First-principles data

rhodium monosilicide (space group No. 62), Co impurity, rich limits set by the pure elements or spontaneous vacancies, ignoring other compounds by DFT (r2SCAN) (remark: this method missed its lab check; this route is in doubt) => activation energy for Rh-vacancy-mediated diffusion at equilibrium under Rh-rich conditions, referenced to the most stable site 5.54 eV, equilibrium activation energy Q for diffusion via Rh vacancies in the Si-rich limit, measured from its lowest-energy site 3.85 eV